crystal  case  functional  remark  +2/+1 trap level above the valence band edge of 4H-SiC [eV]
N on C's site with added H near the interface of nitrided SiO2 on the polar faces of 4H-SiC  1.4 Å into the 4H-SiC from interface 1, the Si face, (0001), of 4H-SiC against nitrided SiO2  DFT-r2SCAN  one site in one model; one charge is only metastable; its depth differs with its charge; the same calculation in HSE06 missed its lab check  2.67